Compound & Space group & Method & Remark & Heat of formation [eV atom⁻¹] \\
\hline
ZrGa$_{2}$ intermetallic & Cmmm, #65 & r²SCAN & - & -0.62 \\
Ge$_{2}$SnF$_{8}$ & C2/m, #12 & LDA & doubtful: it includes the strain energy of another functional's geometry & -2.45 \\